Computed values

When Co3Cu2AgSn2 [Pmm2, no. 25] is calculated with DFT (PBEsol), the electronic density of states near the Fermi level (within about 0.4 eV) is 0.932 states/eV per atom, the spin polarization near the Fermi level is -46.36 %, the maximum local spin moment is 1.241 Bohr magnetons and the mixing enthalpy with respect to Pmm2 Co3Cu3Sn2 and Pmm2 Co3Ag3Sn2 is 3.618 meV/atom.

When the (010) face of Cd3SSeTe [Cm, no. 8] (8.7 Å thin film) is calculated with AM05, the ionization potential (IP) is 5.67 eV.

We ran vdW-DF-cx on an atomically thin sheet of InI and found that its ionization potential (IP) is 4.99 eV.

When Nb substituting for Hf (next to 2 S, 2 Se and 2 Te) in a sheet of Hf2SSe2Te (8.33% Nb) is calculated with DFT (PBEsol), the electronic density of states near the Fermi level (within about 0.4 eV) is 0.277 states/eV per atom.